Computed values

With r2SCAN+rVV10, we obtain for a surface Ta atom (bonded to 3 N, and to Cl and Hf of the adsorbate; 0.1 Å above the adsorbate-free surface's top heavy atom) beside reacted HfCl4 (split into Cl2Hf (on Ta) and 2 × Cl (on Ta)) on bare θ-TaN(0001), ending in Ta (coverage 1.12 per nm²) (remark: the surface is metastable, as it has a lower form; other products may be lower) a shortest bond length Ta-N of 2.28 Å, a longest bond length Ta-N of 2.29 Å, a bond length Ta-Cl (to the adsorbate) of 2.70 Å and a bond length Ta-Hf (to the adsorbate) of 3.18 Å.